Calculated properties

| Formula | System | Theory | Remark | Energy of the switched state referenced to the as-built state, dopants staying on the same sites [meV per formula unit] | Spontaneous polarization P_s (half the switched charge along c) [μC/cm²] |
|---|---|---|---|---|---|
| Pca2₁ ZrO₂ with 3.12% Sc on cation sites and 1.56% F on anion sites | stress-free, one quasi-random Zr31ScO63F cell, uniform polarization reversal with the polar and spacer layers swapping roles | LDA | not checked against measurements | 17.3 | 55.3 |
| Y/Ta co-substituted Pca2₁ HfO₂ (Y on 6.25% of cation sites, Ta on 6.25% of cation sites) | stress-free, one quasi-random Hf28Y2Ta2O64 cell, uniform polarization reversal with the polar and spacer layers swapping roles | r2SCAN+rVV10 | not checked against measurements | -1.8 | 53.7 |
| Pca2₁ HfO₂ with 3.12% Y on cation sites and 1.56% F on anion sites | stress-free, one quasi-random Hf31YO63F cell, uniform polarization reversal with the polar and spacer layers swapping roles | PBEsol | not checked against measurements | 16.3 | 52.9 |
| polar orthorhombic (Pca21) HfO2 with La on 6.25% of the cation sites and Nb on 6.25% of the cation sites | stress-free, one quasi-random Hf28La2Nb2O64 cell, uniform polarization reversal with the polar and spacer layers swapping roles | r²SCAN | not checked against measurements | -2.7 | 50.1 |
| polar orthorhombic (Pca21) HfO2 with Bi on 6.25% of the cation sites and compensating vacancies on 1.56% of the O sites | stress-free, one quasi-random Hf30Bi2O63 cell, uniform polarization reversal with the polar and spacer layers swapping roles | LDA | not checked against measurements | 28.1 | 51.6 |
| Pca21-phase Hf₀.₅Zr₀.₅O₂ doped with 3.12% Y and 3.12% Ga (cation-site basis) and containing 1.56% compensating O vacancies (O-site basis) | stress-free, one quasi-random Hf15Zr15YGaO63 cell, uniform polarization reversal with the polar and spacer layers swapping roles | PBEsol | not checked against measurements | 13.3 | 48.8 |
| Sc/Ta co-substituted Pca2₁ ZrO₂ (Sc on 3.12% of cation sites, Ta on 3.12% of cation sites) | stress-free, one quasi-random Zr30ScTaO64 cell, uniform polarization reversal with the polar and spacer layers swapping roles | r²SCAN | not checked against measurements | -0.4 | 51.6 |
| In/Ta co-substituted Pca2₁ ZrO₂ (In on 6.25% of cation sites, Ta on 6.25% of cation sites) | stress-free, one quasi-random Zr28In2Ta2O64 cell, uniform polarization reversal with the polar and spacer layers swapping roles | r²SCAN | not checked against measurements | 1.4 | 51.2 |
| polar orthorhombic HfO₂ (space group 29) with cation-site Al at 6.25% and compensating O vacancies on 1.56% of the O sublattice | (001) film at -2% biaxial strain, one quasi-random Hf30Al2O63 cell, uniform polarization reversal with the polar and spacer layers swapping roles | r²SCAN | not checked against measurements | 30.0 | 49.7 |
| Hf₀.₅Zr₀.₅O₂ (Pca2₁) doped with Ge at 3.12% of the cation sublattice | stress-free, one quasi-random Zr16Hf15GeO64 cell, uniform polarization reversal with the polar and spacer layers swapping roles | PBEsol | not checked against measurements | 0.0 | 50.6 |
| Hf₀.₅Zr₀.₅O₂ (Pca2₁) doped with Ti at 12.5% of the cation sublattice | stress-free, one quasi-random Hf14Zr14Ti4O64 cell, uniform polarization reversal with the polar and spacer layers swapping roles | r²SCAN | not checked against measurements | -1.4 | 45.5 |
| La/Ta co-substituted Pca2₁ Hf₀.₅Zr₀.₅O₂ (La on 12.5% of cation sites, Ta on 12.5% of cation sites) | stress-free, one quasi-random Hf12Zr12La4Ta4O64 cell, uniform polarization reversal with the polar and spacer layers swapping roles | r2SCAN+rVV10 | not checked against measurements; the polar phase is strongly distorted | -14.5 | 39.6 |
| polar orthorhombic HfO₂ (space group 29) with cation-site Mg at 3.12% and compensating O vacancies on 1.56% of the O sublattice | (111) film at +1% biaxial strain, one quasi-random Hf31MgO63 cell, uniform polarization reversal with the polar and spacer layers swapping roles | LDA | not checked against measurements | 17.1 | 51.5 |
| polar orthorhombic (Pca21) HfO2 with Ca on 3.12% of the cation sites and compensating vacancies on 1.56% of the O sites | stress-free, one quasi-random Hf31CaO63 cell, uniform polarization reversal with the polar and spacer layers swapping roles | r²SCAN | not checked against measurements | 16.9 | 48.3 |
| Pca2₁ Hf₀.₅Zr₀.₅O₂ with 3.12% Gd on cation sites and 1.56% F on anion sites | stress-free, one quasi-random Zr16Hf15GdO63F cell, uniform polarization reversal with the polar and spacer layers swapping roles | LDA | not checked against measurements | 16.3 | 55.0 |
| Lu/Ta co-substituted Pca2₁ ZrO₂ (Lu on 6.25% of cation sites, Ta on 6.25% of cation sites) | stress-free, one quasi-random Zr28Lu2Ta2O64 cell, uniform polarization reversal with the polar and spacer layers swapping roles | PBEsol | not checked against measurements | -1.2 | 54.4 |